First-principles data

We ran DFT (r2SCAN) on cubic MgTiN2(100) surface in Fd-3m and found that its VBM depth below vacuum is 4.37 eV. We ran HSE06, as a correction to r2SCAN on the (110) surface of Zn2SiO4 in I-42d (against: CdTe) (remark: about 2.1 eV less on a face of like energy) and found that its HSE06 ionisation potential (IP) is 9.76 eV and its depth of the HSE06 conduction band minimum below the vacuum level is 5.04 eV. When Ga2HfTeSe3 in P3m1 is calculated with r2SCAN+rVV10, the mean atomic volume is 26.7 Å³/atom. When the (010) surface of MnIr2 in Cmcm is calculated with DFT (r2SCAN), the surface formation energy is 2.31 J m-2.